First-principles data

Mn3Pd2F10 in Pnnm was studied in r2SCAN+U, where its total magnetic moment per atom equals 0.00 Bohr magnetons per atom. ScIrGe in Pnma was studied in DFT (PBE), where its total magnetic moment per atom equals 0.00 Bohr magnetons per atom. CaIr2Si2 in #139 was studied in DFT (PBE), where its total magnetic moment per atom equals 0.00 Bohr magnetons per atom. Within r2SCANh, Bi2MoO6 in Pca21 is found to have a total magnetic moment per atom of 0.00 Bohr magnetons per atom. Li2CuMnBr6 in P1 was studied in r2SCAN+U (remark: the magnetic order is undecided), where its total magnetic moment per atom equals 0.40 Bohr magnetons per atom. Within DFT (r2SCAN), Mg3Pb in #221 is found to have a total magnetic moment per atom of 0.00 Bohr magnetons per atom. Cs2CuAuBr6 in #136 was studied in r2SCAN+rVV10, where its total magnetic moment per atom equals 0.00 Bohr magnetons per atom. Within DFT (PBE), Na3U2Sb3 in #193 is found to have a total magnetic moment per atom of 0.73 Bohr magnetons per atom.